Calculated properties

r2SCAN meta-GGA predicts that Y3PtAl3Sn2 in P-62m has a wavelength (dip in reflectance) of 440 nm and a reflectance (dip in reflectance) of 47 %.
r2SCAN meta-GGA predicts that Hf3NiPdAuAl3 in P-6 has a quadrupole coupling size (Ni) of 1.34 MHz, a highest NQR line (Ni) of 0.668 MHz, a field gradient Vzz (Pd) of 8.66 ×10²¹ V/m², a field gradient's asymmetry (Pd) of 0.00, a quadrupole coupling size (Pd) of 138 MHz and a highest NQR line (Pd) of 41.5 MHz.
r2SCAN meta-GGA predicts that La4RuZn in F-43m has an interband ε2 (0.5 eV) of 117, an interband ε2 (0.75 eV) of 71, an interband ε2 (1 eV) of 54, an interband ε2 (1.25 eV) of 46, an interband ε2 (1.5 eV) of 33 and an interband ε2 (2 eV) of 23.
r2SCAN meta-GGA predicts that CaGa2Al4 in Cmmm has a states at the Fermi level of 0.39 per eV per atom.